DFT results

GFN1-xTB (tight binding) gives In3AlNP3 [Cm] (remark: without LO-TO splitting) a highest zone-center phonon frequency of 394 cm-1.
PBEsol gives Hf2ZrTa3Fe6 [Cmmm] (remark: without LO-TO splitting) a highest zone-center phonon frequency of 239 cm-1.
HSE06 gives Rb2ZnGeS4 [I-42m] (remark: without LO-TO splitting) a highest zone-center phonon frequency of 400 cm-1.
PET-OMat-S (machine-learned potential) gives Mg3PbSe4 [Pmmm] (remark: without LO-TO splitting) a highest zone-center phonon frequency of 241 cm-1.